Compound, Symmetry, Method, Remark, "E_mix (ref. YScAg4 and YScHg4, both C2/m) [meV per atom]"
Y2Sc2Ag3Hg5, P1, GAM, doubtful: it includes the strain energy of another functional's geometry, 17.36